CH3CH2C(O)CCCHCHCH adsorbed on Mo(321) by RPBE//rev-vdW-DF2 (remark: the same calculation in rev-vdW-DF2 missed its lab check) → E<sub>f</sub> [CH<sub>4</sub>(g)/H<sub>2</sub>O(g)/H<sub>2</sub>(g) reference] 8.04 eV
protolytic ligand substitution of TaCl<sub>5</sub>(g) with CH<sub>3</sub>CH(CH<sub>3</sub>)OH(g) that produces Ta(CH<sub>3</sub>CH(CH<sub>3</sub>)O)Cl<sub>4</sub>(g) and releases HCl(g) by PBE0-D3(BJ)//ωB97X-D3(BJ) (remark: the same calculation in ωB97M-V missed its lab check on transition metals' reaction enthalpies) → enthalpy of reaction at 298 K -37.0 kJ/mol